Calculated properties

bare W(110), surface W atom (bonded to 10 W, and to I of the adsorbate; level with the adsorbate-free surface's top heavy atom; one of 10 alike) beside reacted SiI4 (split into Si (on W) and 4 × I (on W)), coverage 0.88 per nm² | r2SCAN+rVV10 (remark: other products may be lower) | shortest bond length W-W: 2.65 Å | longest bond length W-W: 3.19 Å | bond length W-I (to the adsorbate): 2.82 Å